We ran PBEsol on LiGeBO4 (I-4) and found that its magnetic moment is 0.00 μB per atom.
We ran r2SCAN on ScHf2B5C (Amm2) and found that its magnetic moment is 0.00 μB per atom.